First-principles data

## aluminium nitride (AlN), mercury substituting for aluminum, charge +1, spin 1, about Cs symmetry, nucleus: Al with 4 N at 1.87 to 1.90 Å, 3.84 Å from the atom with the most spin, mean of 2 alike
r2SCAN on HSE06 geometries results
remark: the isotropic part lacks core polarization
a_iso(²⁷Al): -3.11 MHz
axial part b of the aluminum-27 hyperfine interaction (A∥ = A_iso + 2b): 0.55 MHz

## corundum (aluminum(III) oxide), gallium–lanthanum defect pair (Ga(Al)–La(Al)), charge +1, spin 1/2, about C1 symmetry, nucleus: Al with 6 O at 1.85 to 1.98 Å, 1.87 Å from the atom with the most spin
PBEsol on HSE06 geometries results
remark: the isotropic part lacks core polarization
a_iso(²⁷Al): -9.87 MHz
axial part b of the aluminum-27 hyperfine interaction (A∥ = A_iso + 2b): 0.59 MHz